Simulation summary

MnP4O12 (space group P21) by r²SCAN+U -> elastic constant C11 109 GPa, elastic constant C12 26.8 GPa, elastic constant C13 21.5 GPa, elastic constant C22 110 GPa, elastic constant C23 3.4 GPa, elastic constant C33 38.0 GPa
Ba2Ag5Au3 (space group Ibam) by DFT-r2SCAN -> volume per atom 24.5 Å3/atom
NiPtAl (space group I4mm) by DFT-r2SCAN -> mean atoms-in-molecules (AIM) basin volume for Ni 14.0 Å^3, mean atoms-in-molecules (AIM) basin volume for Pt 19.8 Å^3, mean atoms-in-molecules (AIM) basin volume for Al 4.8 Å^3
SrMg5Pd2 (space group Immm) by DFT-r2SCAN -> Im ε_inter at ħω = 3 eV 3.9, Im ε_inter at ħω = 5 eV 2.1
Sc4BiAsSe2 (space group P2/m) by DFT-r2SCAN -> reflectance (λ = 450 nm) 35 %, reflectance (λ = 550 nm) 34 %, reflectance (λ = 633 nm) 34 %, reflectance (λ = 650 nm) 34 %
AgCuZnF6 (space group P-31c) by DFT-HSE06 -> computed smallest direct gap 1.22 eV
Ni14ZnAl (space group Amm2) by DFT-r2SCAN -> volume per atom 10.8 Å3/atom
CaAgAu2 (space group P4/mmm) by DFT-r2SCAN -> formation enthalpy -0.49 eV atom⁻¹